interstitially incorporated Cu in amorphous Zr₂Al₂O₇, net charge -1, Fermi energy at midgap, cell average over ground-state sites by PBEsol on r2SCAN geometries (remark: not checked against measurements; a learned potential made the glass; charge or spin leaves the guest in some cells; the glass settled further in some cells) → solution energy (against bulk Cu) 3.28 eV, solution energy (against a free Cu atom) -0.80 eV
gaseous TaCl2(NH2)⁻, doublet, anion of: amidodichlorotantalum by B2GP-PLYP-D3(BJ)//ωB97X-D3(BJ) (remark: a ground state's spin is unsure) → electronic energy of the quartet relative to the doublet 0.21 eV
gas-phase dissociation AlMe2(OAc)⁻ → AlMe(OAc) + CH3⁻ by ωB97M-V//ωB97X-D3(BJ) (remark: not checked against measurements; the ion is at best metastable) → dissociation energy at 0 K 3.46 eV
hydrogenated amorphous silicon carbonitride (SiCN:H) with 39% H (modelled as Si36N22C28H54), reaction Si-H + H2 → Si-H + H2 of one molecule with one Si-H bond, at one 1.49 Å bond picked as typical, with the attacked Si bonded to 1 H, 1 N and 2 C, and the leaving H to 1 Si by r2SCAN+rVV10 (remark: this method missed its lab check on reaction energies; the glass is a bond-switching model; an exchange, so it measures only a rearrangement of the glass) → free energy of reaction (each gas at 1 bar, with the by-product removed to the gas, 25 °C) 0.00 eV, free energy of reaction (each gas at 1 bar, with the by-product removed to the gas, 400 °C) 0.00 eV, free energy of reaction (each gas at 1 bar, with the by-product removed to the gas, 900 °C) 0.00 eV
amorphous SiO₂ film surface with an areal OH density of 4.1/nm², reaction O-H* + Hf(MeCp)2Me(OMe) → O-Hf(MeCp)2Me* + MeOH (Hf(MeCp)2Me(OMe) = methoxo(methyl)bis(methylcyclopentadienyl)hafnium) at a full inhibitor layer of trimethoxy(propyl)silane (bound by Si(nPr)(OMe)3 + H* → SiC5H13O2* + CH4O; 2.8 per nm²), less one molecule per cell,, 1.45 nm² supercell by r2SCAN+rVV10 (remark: not checked against measurements; a spectator ligand has slipped on or left its metal; one patch of a glass that a learned potential made; the slab has a lower form) → reaction energy (from the separated reactants to the adsorbed products) -0.25 eV
adsorbate-free β-Si₃N₄(0001), F atom (in F4W; bonded to W, and to Si of the surface) of reacted WF6 (split into F4W (on N and Si) and 2 × F (on Si)), at a coverage of 0.67/nm² by r2SCAN on r2SCAN+rVV10 geometries (remark: the surface is metastable, as it has a lower form; other products may be lower) → Bader charge of F (ground state) -0.82 e, Bader charge of F (with the core hole, counting its charge) -0.07 e, adsorbate's gain of Bader electrons with the core hole (which overstates the charge transfer) 0.24
gaseous CFI, name: fluoroiodomethylene by ωB97M-V//ωB97X-D3(BJ) → vertical ionization energy 9.81 eV, adiabatic ionization energy 9.33 eV
Sn_Zn-H complex near the a-Al₂O₃/a-InGaZn₄O₇ interface, depth in a-InGaZn₄O₇ = 6.8 Å, relative to interface 1 by r2SCAN (remark: one site in one model; one charge is only metastable; the glass itself may hold the carrier; the same calculation in HSE06 missed its lab check) → transition level above valence band of amorphous InGaZn4O7 (+3/+2) 2.29 eV, transition level above valence band of amorphous InGaZn4O7 (+3/+1) 1.52 eV
GaInO₄Zn (P2/m), cobalt at the gallium position, Ga and Zn ordered in rows, charge +1, spin 3/2, about Cs symmetry, nucleus: Zn with 4 O at 1.97 to 2.01 Å, 3.36 Å from the atom with the most spin, mean of 2 alike by PBEsol on HSE06 geometries (remark: the ground state is unsure) → net spin on the atom (in its Voronoi cell) 0.015 electrons
chlorine incorporated in place of oxygen in an amorphous Ga-Zn-O network (Ga-to-Zn ratio of 1 to 2), O site, originally CN = 4 with r(O–Zn) = 1.90, 1.92, 1.95, 2.04 Å by DD-PBE0 (remark: a learned potential made the glass; not checked against measurements; one site in one model; includes a lasting rearrangement of the glass) → transition level below conduction band (+1/-1) 0.05 eV
amorphous gallium zinc oxide with an atomic Ga:Zn ratio of 2:1, O atom (bonded to 2 Ga and 1 Zn; 3.99 Å from the defect) at interstitial H (charge -1; as a hydroxyl; nearest metals Ga at 2.4 Å, Ga at 2.4 Å, Ga at 2.5 Å, Ga at 2.5 Å and Ga at 2.6 Å) by HSE06 on r2SCAN geometries (remark: such values missed their lab check; a learned potential made the glass; metals trap two of the electrons, and in HSE06 such forms are almost never as stable as charge +1) → quadrupole coupling C_Q of ¹⁷O 5.18 MHz
amorphous phase of Ti₃Al, from a melt-quench simulation by PBEsol (remark: a learned potential made the glass) → density 4.28 g/cm³, volume change from the P63/mmc crystal with as many atoms (uncertain by 0.5 points or more) 2.4 %